Computed values

Calculations on ordered In0.4Ga0.4Al0.2Sb [I-4m2] with DFT-PBEsol yield a minimum optical phonon frequency ω_min at the Γ point (imaginary modes negative) of 35.29 cm⁻¹.
With DFT-PBEsol, we obtain for CdHgZnS3 [P21] a minimum optical phonon frequency ω_min at the Γ point (imaginary modes negative) of 34.28 cm⁻¹.
Calculations on La2Cu6P3 [P-62m] with PET-OMat-S (machine-learned potential) yield a minimum optical phonon frequency ω_min at the Γ point (imaginary modes negative) of 84.85 cm⁻¹.
With PET-OMat-S (machine-learned potential), we obtain for BaSr2Ga2Si2 [Immm] a minimum optical phonon frequency ω_min at the Γ point (imaginary modes negative) of 69.09 cm⁻¹.